DFT results

formula, symmetry, case, theory, remark, E_form [eV]
SrCuSi3, I4mm, "neutral Sr vacancy, 25-atom cell, from the pure elements", MACE-MPA-0 (machine-learned potential), -, 2.62
monoclinic Ga6AlP5As2, "Cm, no. 8", "neutral As vacancy (site 1 of 2), 42-atom cell, from the pure elements", optPBE-vdW, doubtful: it includes the strain energy of another functional's geometry, 2.92
orthorhombic Ca2MgSbBi, "Cmc21, no. 36", "neutral Mg vacancy, 30-atom cell, from the pure elements", vdW-DF3-opt2, doubtful: it includes the strain energy of another functional's geometry, 1.95
cubic SrGd2O4, "Fd-3m, no. 227", "neutral O vacancy, 28-atom cell, from the pure elements", SevenNet-l3i5 (machine-learned potential), -, 6.81
cubic V6RhCo, "Pm-3, no. 200", "neutral Co vacancy, 32-atom cell, from the pure elements", HSE06, doubtful: it includes the strain energy of another functional's geometry, 3.68
rhombohedral CdZnSSe, "R3m, no. 160", "neutral Se vacancy (site 3 of 4), 48-atom cell, from the pure elements", r2SCAN+D3(BJ), -, 2.22
Lu2GeSiO7, Cm, "neutral O vacancy (site 1 of 5), 33-atom cell, from the pure elements", r2SCAN, -, 4.24
dolomite-type CaCoC2O6, -, "neutral Ca antisite on the Co site, 40-atom cell, from the pure elements", HSE06, doubtful: it includes the strain energy of another functional's geometry, -3.37
tetragonal Al2SnTe, "I-42d, no. 122", "neutral Al antisite on the Te site, 32-atom cell, from the pure elements", PBEsol+D3, doubtful: it includes the strain energy of another functional's geometry, 2.92
orthorhombic HfWMo2Si8, "Cmmm, no. 65", "neutral Si vacancy (next to 1 Hf, 4 Mo and 5 Si), 24-atom cell, from the pure elements", BLYP, doubtful: it includes the strain energy of another functional's geometry, 1.37
Ti2TaMo6, C2/m, "neutral Ti vacancy, 27-atom cell, from the pure elements", r2SCAN, -, 3.24
MgScAu4Zn2, R-3m, "neutral Au-on-Zn antisite, 32-atom cell, from the pure elements", HSE06, doubtful: it includes the strain energy of another functional's geometry, 0.00
CrGeO4, I41md, "neutral Ge-on-Cr antisite, 36-atom cell, from the pure elements", HSE06, doubtful: it includes the strain energy of another functional's geometry, 0.59
hexagonal Pt3Ag, "P-6m2, no. 187", "neutral C interstitial, 36-atom cell, Pt-rich", r2SCAN+rVV10, doubtful: it includes the strain energy of another functional's geometry, 1.32
rhombohedral ZrTi3C3N, "R3m, no. 160", "neutral C vacancy (site 1 of 3), 32-atom cell, from the pure elements", PET-OMat-S (machine-learned potential), -, 1.09
rhombohedral In5Al3P7As, "R3m, no. 160", "neutral As antisite on the P site (site 2 of 7), 64-atom cell, from the pure elements", HSE06, doubtful: it includes the strain energy of another functional's geometry, 0.15